Compound & Space group & Case & Theory & Remark & Result \\
\hline
alpha-Al2O3 & R-3c & Hf on Al's site next to interstitial O, charge +2, spin 1/2, about C1 symmetry, nucleus: O with 4 Al at 1.87 to 2.03 Å, 3.55 Å from the atom with the most spin & r2SCAN on HSE06 geometries & - & quadrupole coupling eQVzz/h of ¹⁷O 2.18 MHz; net spin on the atom (in its Voronoi cell) 0.020 electrons \\
amorphous In-Ga oxide (In:Ga = 1:2) & - & O atom (bonded to 2 In and 1 Ga; 3.66 Å from the defect) at an O vacancy with one H 3.6 Å away (charge -1; as H on metal; the missing O was bonded to 1 In and 2 Ga; the metals nearest to the vacant site are In at 1.5 Å, Ga at 1.7 Å, In at 2.5 Å, Ga at 3.0 Å and Ga at 3.3 Å) & HSE06 on r2SCAN geometries & such values missed their lab check; a learned potential made the glass; metals trap two of the electrons, and in HSE06 such forms are almost never as stable as charge +1 & quadrupole coupling C_Q of ¹⁷O 5.21 MHz \\